[DFT (r2SCAN)] Sc4Zn2SeS in C2/m, 2 + 2 superlattice: mean bond length at the S site for 6-fold coordination = 2.623 Å, mean bond length at the Se site for 6-fold coordination = 2.752 Å
[hybrid DFT (HSE06)] Ca2Mg4Se3S3 in #13, periodic 2/2 multilayer: mean bond length at the S site for 6-fold coordination = 2.711 Å, mean bond length at the Se site for 6-fold coordination = 2.787 Å
[DFT (r2SCAN)] Zr8TeSe2S in #10, periodic 2/2 multilayer (remark: doubtful: the cells may differ in a second way, such as a distortion that only some of them made, so their differences needn't come from the stated change): mean bond length at the S site for 6-fold coordination = 2.695 Å, mean bond length at the Te site for 6-fold coordination = 2.896 Å
[DFT (r2SCAN)] Ag2SnAsSe2S2 in #1, periodic 2/2 multilayer: mean bond length at the S site for 6-fold coordination = 2.841 Å